At the r2SCAN level, rock-salt SnAs (Fm-3m) shows a density of states within about 0.4 eV of the Fermi energy of 0.337 states/eV per atom.
At the SevenNet-0 (machine-learned potential) level, ScAsO3 (R3m) shows a mean atomic volume of 14.9 Å³/atom.
According to r2SCAN, HfMoB2 (Amm2, no. 38) has an electron-phonon coupling parameter of 0.123 and an electronic mean free path ℓ at room temperature of 24.74 nm.
At the rVV10 level, WO2Cl2 (Pmc21, no. 26) shows a mean atomic volume of 24.0 Å³/atom.
According to HSE06, In2Al2PSb3 (Pmm2) has a maximum zone-centre phonon frequency ω_max of the modelled cell of 388.2 cm^-1.
According to r2SCAN, Si4GeSn3 (R3, no. 146) has a lattice parameter a of 10.17 Å, a c-axis length of 6.253 Å, a ρ of 4.816 g/cm³ and a mean NN distance of 2.492 Å.
At the r2SCAN+rVV10 level, SrIn2I4 (C2/m, no. 12) ((010)-plane biaxial strain: -0.8%) shows a lowest zone-centre optic mode frequency (negative when imaginary) of 26.08 cm^-1.
According to r2SCAN, C11b Ti2Pd (ε_[100] = -1.5%, uniaxial) has a lowest zone-centre optic mode frequency (negative when imaginary) of 151.7 cm^-1.